Computed values

Within DFT (r2SCAN), a neutral Cu monovacancy (V(Cu)) in Ag1 Cu2 Mg3 (P4/mmm, No. 123) (24-atom cell, from the pure elements) is found to have a formation energy of 0.54 eV.
The (100) surface of Np2Rh2In (P4/mbm) (7.5 Å film) was studied in DFT-LDA, where its density of states within about 0.2 eV of the Fermi level equals 3.165 states/eV per atom, its spin polarisation near the Fermi level equals 78.59 % and its largest spin moment on one atom equals 3.392 μB.
Fe7 Ni3 (C2/m, No. 12) was studied in hybrid DFT (HSE06), where its magnetic moment equals 2.24 μB per atom. Experimentally, Fe0.7Ni0.3 (alloy) has a saturation moment per atom of 2.272 μB (2 K, mean moment, mainly bcc with minor fcc before annealing).
Within HISS, Mg1 Sc1 Zr2 (Pmm2, No. 25) is found to have a computed band gap of 0.00 eV.
A neutral O interstitial (O(i)) in Br4 In1 K2 Na1 (P2/m, No. 10) (32-atom cell, from the pure elements) was studied in DFT-LDA (remark: doubtful: it includes the strain energy of another functional's geometry), where its formation energy equals -0.90 eV.
Within DFT-LDA, a neutral Ti monovacancy (V(Ti)) (13-fold site) in Fe1 In2 Ti6 (P-62m, No. 189) (27-atom cell, from the pure elements) (remark: doubtful: it includes the strain energy of another functional's geometry) is found to have a formation energy of 2.06 eV.
Within HISS, the (010) surface of BaMgAl2Si (Imm2) (9.2 Å film) (remark: doubtful: it includes the strain energy of another functional's geometry) is found to have a surface energy of 0.94 J/m².
Within DFT (PBEsol), C1 Ge2 Si5 (I-4, No. 82) is found to have a bulk modulus of 107 GPa.